| formula | symmetry | system | functional | C K-edge XANES first-peak cross section (full core hole) [Mb] |
|---|---|---|---|---|
| MoMnC | P21/c | element: C, hole: whole | r2SCAN, with a whole hole | 2.740 |